crystal & symmetry & case & method & remark & result \\
\hline
Si2ON2 & Cmc21 & B on N's site & r2SCAN with HSE06 band edges & - & ZPL (e⁻ capture at q = 0) 3.46 eV; reorganisation energy λ for electron capture by a centre of charge 0 0.84 eV; average phonon energy ⟨ħω⟩ for electron trapping at a defect of charge 0 94 meV; lower-bound Huang-Rhys factor for capture of an electron by the defect with charge 0 8.9; classical barrier for electron capture by multiphonon emission at a center of charge 0 2.05 eV; photoluminescence linewidth at 300 K for recombination of a conduction-band electron with the defect in charge state 0 0.68 eV \\
OH-terminated amorphous SiO$_{2}$ (4.1 OH nm⁻²) & - & HfCl4 adsorbed on a full inhibitor layer of (3-aminopropyl)triethoxysilane (bound by APTES + H* → SiC7H18NO2* + C2H6O; 1.4 per nm²), 1.45 nm² surface unit cell, gas-phase pressure of 10 Pa & transition-state theory on ωB97M-V//r2SCAN+rVV10 & not checked against measurements; one patch of a glass that a learned potential made; the slab has a lower form; with estimated vibrations & log10 of the fractional coverage of physisorbed or chemisorbed intact molecules in equilibrium with the gas at 250 °C, not counting reactions -4.1 \\
Mo_i in a-SiN:H ([H] = 20 at.%) & - & charge state q = +2, lowest-energy site per supercell, averaged over supercells & DFT (r2SCAN) & this method missed its lab check; the glass is a bond-switching model & nearest-neighbor distance of Mo 1.80 angstrom \\
the reaction HF* → F* + H* on Si-terminated IrSi(011) (axes b < a < c) & - & - & rev-vdW-DF2 & this method missed its lab check & E$_{TS}$ − E$_{IS}$, with the adsorbed reactant as initial state 0.15 eV; TS energy vs. gas-phase reactant -0.17 eV \\
the gas-phase dissociative electron attachment e⁻ + Si(NH2)(NMe2)3 → Si(NH2)(NMe2)2⁻ + NMe2 & - & - & r2SCAN-D4//ωB97X-D3(BJ) & not checked against measurements & 0 K thermochemical limit for the reaction 3.03 eV \\
substitutional F at the Al site 2.1 Å below the Al/Co-terminated CoAl(110) surface & - & F shifts off the site during geometry optimization & r2SCAN+rVV10 on rescaled rev-vdW-DF2 geometries & the same calculation in rev-vdW-DF2 missed its lab check on pure metals; the slab may have a lower magnetic state; magnetic, but relaxed without spin & E$_{f}$(F_Al) vs. HF(g) − 0.5 H$_{2}$(g) and solid Al 5.09 eV; E$_{seg}$ (vs. equivalent site 4.1 Å deep, negative when this site is preferred) -0.63 eV \\
*CH$_{2}$CCH + *O → *CH$_{2}$CC + *OH on Ir(211) & - & - & harmonic transition-state theory on optB88-vdW//rev-vdW-DF2 & the same calculation in rev-vdW-DF2 missed its lab check on barriers & log10(k$_{f}$/s⁻¹) at 200 °C, per site at unit coverages -4.6; log10(k$_{f}$/s⁻¹) at 300 °C, per site at unit coverages -1.5; log10(k$_{f}$/s⁻¹) at 400 °C, per site at unit coverages 0.7; 300 °C reverse rate constant per site at unit coverages, log10(k/s⁻¹) -2.7 \\
rupture of the silicon–silicon bond in a Si(SiH$_{3}$)(OH)$_{2}$-SiH$_{3}$ cluster representing silicon by HF together with acetic acid in aqueous medium & - & explicit solvation by 3 extra waters, 1 molar etchant in preassociated form, associative channel & ωB97M-V/C-PCM//B3LYP-D4 & this method missed its lab check & reactant-complex free energy at 25 °C, referenced to the free reactants 22.6 kJ/mol; activation free energy from the separated reactants to the first transition state (Si–F bond formation) at 25 °C 50.6 kJ/mol; Gibbs free energy change for forming the intermediate adduct from the separated reactants at 25 °C 43.3 kJ/mol; G$_{rel}$ of TS2 (Si–Si scission + 2 H transfers, 25 °C, zero at isolated reactants) 80.4 kJ/mol; ΔG(separated reactants → product complex) at 25 °C -116.7 kJ/mol \\
alpha-aluminum oxide & R-3c & Al vacancy (V$_{Al}$), charge 0, spin 3/2, about C3 symmetry, nucleus: O with 3 Al at 1.76 to 1.86 Å, 2.81 Å from the atom with the most spin, mean of 3 alike & PBEsol on HSE06 geometries & the ground state is unsure & isotropic ¹⁷O hyperfine constant A$_{iso}$ -1.74 MHz; ¹⁷O axial hyperfine parameter b with A∥ = a + 2b -5.51 MHz; e²qQ/h for ¹⁷O 1.28 MHz; N↑ − N↓ in the atom's Voronoi cell 0.109 electrons \\
wurtzite Al$_{0.75}$Sc$_{0.25}$N doped with 8.33% In on the cation sites & - & fully relaxed Al$_{32}$Sc$_{12}$In$_{4}$N$_{48}$ supercell, one special quasi-random structure & hybrid DFT (HSE06) & the same calculation in r2SCAN+rVV10 missed its lab check & ε∞ (E ⊥ c) 4.75; high-frequency relative permittivity ε$_{∞}$ along c 4.95 \\
isolated neutral Ti–Ag atom pair & - & lowest state found, E(AB) − E(A) − E(B) & scalar-relativistic CCSD(T) & not checked against measurements & interaction energy at a separation of 0.7 Å 559.3 eV; interaction energy at a separation of 0.8 Å 326.5 eV; interaction energy at a separation of 0.9 Å 199.4 eV; interaction energy at a separation of 1 Å 125.8 eV; interaction energy at a separation of 1.1 Å 80.94 eV; interaction energy at a separation of 1.2 Å 52.54 eV \\
FE BaTiO$_{3}$ (tetragonal, P4mm, (001) orientation) contacted on both sides by TiN(001) electrodes shorted together & - & 16 cation planes thick, ending in TiO2 below and BaO above, rock-salt TiN strained to fit the film, abrupt single-domain model, polarized toward the top interface & LDA on r2SCAN+rVV10 geometries & not checked against measurements; the electrode is strained by up to 6.1%; carriers spilled into the film in r2SCAN+rVV10, so barriers and fields reflect a pinned band edge, not the interface & E$_{z}$ in the film (+z along the out-of-plane polarization) -0.6 MV/cm \\